hexagonal samarium (space group P6₃/mmc) by PET-OMat-S (machine-learned potential) (remark: without LO-TO splitting) -> highest optical phonon frequency at Γ 60 cm^-1
orthorhombic Sn₂AgCu₅ (space group Pmm2), lattice parameters set to Cu₅NiSn₂ values by r²SCAN -> density of states at the Fermi level 0.259 states/eV per atom
Li2SbTaO6 (space group R3) by PBE -> ρ 5.840 g/cm3, avg. NN distance rNN 2.003 Å, unit cell dimension a 5.283 Å, c lattice constant 14.56 Å, mean bond length between the Sb site and its 6 nearest neighbours 2.022 Å
Al3V3N8 (space group P-6), +2.25% shear strain between [1-100] and [0001] by AM05 (remark: doubtful) -> DOS within ~0.4 eV of EF 0.164 states/eV per atom
Sr3CaSe4 (space group Cmmm), -2.4% biaxial strain in the (001) plane by r2SCANh -> calculated Eg^dir 3.039 eV
vacancy-ordered double perovskite rubidium hexaiodopalladate, +3% strain applied along the [111] axis by HSE06+D3(BJ) -> calculated Eg^dir 0.447 eV
monoclinic ScYB₂N₄ (space group Cm) by r²SCAN -> ρ 3.587 g/cm3, avg. NN distance rNN 1.661 Å, unit cell dimension a 12.12 Å, lattice parameter b 2.857 Å, c lattice constant 6.380 Å, conventional-cell β 117.6 °
wurtzite indium antimonide (space group P6₃mc) by r²SCAN (remark: doubtful: so small a gap may close between the k-points) -> calculated band-gap energy 0.1 eV [lab value: InSb (zincblende, F-43m): band gap 0.18 eV (298 K)]